{"formula": "Sn8AuPd", "sg": "C222", "case": "(100) surface plane, 13.2 Å film", "xc": "PBEsol", "remark": "doubtful", "near-Fermi-level density of states (DOS, window half-width ≈ 0.2 eV) [states/eV per atom]": 0.544}
{"formula": "IrBr3", "sg": "C2/m", "case": "sheet, 1 layer", "xc": "LDA", "electron affinity χ [eV]": 4.22}
{"formula": "TiGeO4", "sg": "Cmmm", "xc": "r2SCAN", "computed largest Eg near the Fermi energy [eV]": 1.736, "computed highest occupied to lowest unoccupied eigenvalue gap [eV]": 1.736}
{"formula": "ordered PbTe0.75Se0.25", "sg": "Pm-3m", "xc": "rev-vdW-DF2", "modulus of rigidity (Hill average) [GPa]": 25.56, "E_VRH [GPa]": 64.06, "alloy formation enthalpy from the Fm-3m parent compounds PbSe and PbTe [meV/atom]": 22.83, "Voigt-Reuss-Hill Poisson ratio ν_VRH": 0.253, "longitudinal wave velocity of the polycrystalline aggregate [km/s]": 3.105, "vt (polycrystal) [km/s]": 1.784}
{"formula": "AlGa5Sb6", "sg": "P3m1", "case": "Sn_Sb (site 6 of 6), 1 in 18", "xc": "r2SCAN", "cell parameter a [Å]": 4.344, "cell parameter along the c axis [Å]": 21.24, "average nearest-neighbor distance at the 4-coordinate dopant site [Å]": 2.619, "ΔV_atom/V_atom [%]": -0.045}
{"formula": "GaInO3", "sg": "Cm", "case": "V_In^0 (4-fold site), 30-atom cell", "xc": "PBE+D3", "M_tot per cell [μB]": 3, "maximum local spin moment [μB]": 0.889}
{"formula": "Bi2Te3 (bismuth telluride)", "sg": "R-3m", "case": "nanosheet, 1 layer", "xc": "PBE", "electron affinity χ [eV]": 4.19, "measured": "Bi2Te3 (R-3m): electron affinity 5.2 eV"}
{"formula": "AlGaNAs", "sg": "R3m", "case": "(11-20) surface plane, 7.1 Å film", "xc": "PBEsol", "mean distance to the closest neighbouring atom [Å]": 2.010, "film thickness (nucleus to nucleus) [Å]": 6.616, "min. internuclear distance [Å]": 1.821}